Within r2SCAN+rVV10, the reaction O-SiHCl2* + H2O → O-SiHCl(OH)* + HCl (co-reactant's ligand exchange; following O-H* + SiHCl3 → O-SiHCl2* + HCl; the grafted Si is bonded to one O of the surface) on hydroxylated α-Al₂O₃(0001), with 15.3 bridging OH per nm² (A_cell = 1.37 nm²) is found to have a computed E_LUMO − E_HOMO of the thin slab before the step (surface states counted) of 5.34 eV and a computed HOMO–LUMO gap of the thin slab after reaction (including surface states, any gaseous by-product removed) of 5.33 eV.

Within ωB97X-D3(BJ), an intermediate of the gas-phase ligand exchange IrF6 + In(CH3)3 → Ir(CH3)F5 + In(CH3)2F (quartet, whose only reacting bonds are the old Ir-F and the new In-F) is found to have an entropy with respect to the infinitely separated reactants (298 K, 1 bar) of -104.8 J/(mol K), a fluorine–indium interatomic distance for the additional bond joining the reactants of 2.27 Å, a MBO of the extra F–In bond between the two reactants of 0.26, a Hirshfeld fragment charge (first reactant) of -0.42 e and a summed atomic spin populations Σρ_spin of the reactant 1 fragment of 2.00.

Within HSE06 hybrid DFT, Mg on Hf's site next to Y on Hf's site in HfO2 in Pca21 (in its lowest form at each charge) (remark: the supercell may bias an open shell's anisotropy; not checked against measurements) is found to have a change in defect formation energy at -1.5% volumetric strain under hydrostatic deformation, charge state 0 of 157 meV, a change in defect formation energy at +1.5% volumetric strain under hydrostatic deformation, charge state 0 of -161 meV, a change in defect formation energy at -2% biaxial strain in the (001) plane for charge state 0 of 57 meV, a change in defect formation energy at +2% biaxial strain in the (001) plane for charge state 0 of -109 meV, a change in defect formation energy at -1% strain under uniaxial stress along [100], charge state 0 of -84 meV and a change in defect formation energy at +1% strain under uniaxial stress along [100], charge state 0 of 76 meV.

Within B3LYP-D4/C-PCM with 12 explicit outer waters, the dication [Zr(C₂H₄NO₂)(C₂H₅NO₂)(OH)(H₂O)₃]²⁺ in water (pentagonal bipyramidal, singlet, ligand bound by 1 amine N and 2 carboxyl O, protonated at amine N; ligand, in any protonation state: glycinate) is found to have a ⟨r(Zr–O_carboxyl)⟩ of 2.170 Å, an average Zr–N(amine) bond length of 2.356 Å, a Zr–O(H) bond length (avg.) of 1.945 Å, a Zr–water bond distance (avg.) of 2.250 Å, a number of H-bonds donated to outer-shell waters of 8 and a H-bond count with outer waters (solute as acceptor) of 5.